Calculated properties

## SiN(CH3)2 adsorbed on Si-terminated hexagonal MoSi2(10-11)
optB88-vdW//rev-vdW-DF2 results
remark: the same calculation in rev-vdW-DF2 missed its lab check
formation energy with CH4(g), NH3(g), SiH4(g) and H2(g) as reference species: 0.28 eV

## CH2C(CH2)NCH adspecies on the Si termination of CoSi2(111)
RPBE//rev-vdW-DF2 results
remark: the same calculation in rev-vdW-DF2 missed its lab check
reaction energy to form it from the gases CH4, NH3 and H2: 6.40 eV

## C interstitial near the SiO2/4H-SiC(1-100) interface, 1.1 Å into the amorphous SiO2 from interface 1, bonded to 1 C + 1 O at charge +2, bonded to 1 O + 2 Si at charge -2, Fermi level at the VBM of 4H-SiC, against graphite
r²SCAN results
remark: one site in one model; not checked against measurements
E_form(q = +1): 2.76 eV
E_form(q = 0): 3.83 eV

## SiN adspecies on the Si termination of Mo3Si(110)
r2SCAN+rVV10//rev-vdW-DF2 results
remark: the same calculation in rev-vdW-DF2 missed its lab check
reaction energy to form it from the gases NH3, SiH4 and H2: -0.30 eV

## RhF on N/Rh(111) at an N precoverage of 6.0 atoms/nm², simulation cell of 1.01 nm² in the surface plane
optB88-vdW//rev-vdW-DF2 results
remark: the same calculation in rev-vdW-DF2 missed its lab check on clean surfaces; the layer has a lower arrangement that the search missed
E_form (ref. Rh(s), HF(g), H2(g)): 0.93 eV
coverage-induced change in adsorption energy from the clean surface (positive if weaker): 0.01 eV

## SiF3–TiSi2(131) adsorption system (Strukturbericht C54 substrate, Si/Ti termination, Miller indices in the a < b < c setting)
rev-vdW-DF2 results
remark: this method missed its lab check
reaction energy to form it from the gases HF, SiH4 and H2: -5.14 eV

## adsorbed cyclo-C(CH2CH3)CH2CHCHCHCH on the (0001) surface of ruthenium
RPBE//rev-vdW-DF2 results
remark: the same calculation in rev-vdW-DF2 missed its lab check
E_form using CH4 gas and H2 gas as references: 8.21 eV

## COOH adsorbed on CH2CHCH2-precovered Mo(110) with 2.7 CH2CHCH2 per nm², simulation cell of 1.12 nm² in the surface plane
r2SCAN+rVV10//rev-vdW-DF2 results
remark: the same calculation in rev-vdW-DF2 missed its lab check on clean surfaces
reaction energy to form it from the gases H2O, CH4 and H2: 0.69 eV
coverage-induced change in adsorption energy from the clean surface (positive if weaker): 0.09 eV

## Ir(PF3)(ads) on IrAl(110) with Al/Ir termination
rev-vdW-DF2 results
remark: this method missed its lab check
formation energy ΔEf with respect to solid iridium and gaseous HF, PH3 and H2: -1.72 eV

## F interstitial in amorphous In2O3, fluoride site at q = -1, F–In bond lengths 2.20, 2.23 and 2.25 Å, EF at the CBM, referenced to ½F2
HISS results
remark: a learned potential made the glass; not checked against measurements; one site in one model
E_form, charge state -1: -3.86 eV

## Cl occupying the oxygen site in amorphous 2:3:1 In-Ga-Zn oxide, on the oxygen site formerly bound to gallium at 1.86 Å, zinc at 2.05 Å and indium at 2.10 and 2.30 Å, Fermi energy at the conduction band edge, with respect to ½Cl2 and ½O2
HISS results
remark: a learned potential made the glass; not checked against measurements; one site in one model
E_form, charge state +1: 2.91 eV

## nitrogen substituting for oxygen in amorphous indium zinc oxide with In:Zn = 1:3, site: O, original neighbors: Zn 1.95 Å, Zn 2.00 Å, Zn 2.03 Å, In 2.05 Å, Fermi level: CBM, reference states: ½N2 and ½O2
HSE06 (relaxed in HSE06) results
remark: a learned potential made the glass; not checked against measurements, and a related check on crystals missed; one site in one model
E_form, charge state +1: 5.37 eV
E_form, charge state 0: 4.83 eV
E_form, charge state -1: 3.85 eV